Computed values

At the r2SCAN+SOC level, Sn substituting for Ir (next to 3 Ir and 7 Si) in Ir4Si5 (P21/m) (1 in 16) shows a density of states within about 0.4 eV of the Fermi level of 0.184 states/eV per atom. At the HISS level, a (001) film of Pd3AuSn (about 9 Å thick (on the ordered crystal's own axes), with Sb for the outermost Sn) shows a density of states within about 0.2 eV of the Fermi level of 0.320 states/eV per atom. At the HSE06 hybrid DFT level, a (110)-oriented VNiGa surface (I4mm) (15.1-Å-thick slab) shows a work function of 4.4 eV. According to r2SCAN meta-GGA, RuCo2Ni (P4/mmm) has a density of states within about 0.4 eV of the Fermi level of 0.866 states/eV per atom, a spin polarisation near the Fermi level of -29.25 % and a largest spin moment on one atom of 2.010 μB.